Computed values

HSE06+D3 gives C₆Br₆ (#14) (+1.5% biaxial (100) strain at constant perpendicular cell length) an average nearest-neighbor distance of 1.634 Å, a shortest C nearest-neighbour distance of 1.397 Å and a distance from carbon to the furthest atom in its first coordination sphere of 1.397 Å.
r2SCAN predicts that PrMo₂Si₂C (#123) (-2.25% biaxial (001) strain at constant perpendicular cell length) has an average nearest-neighbor distance of 2.280 Å, a shortest Mo nearest-neighbour distance of 2.065 Å and a distance from molybdenum to the furthest atom in its first coordination sphere of 2.065 Å.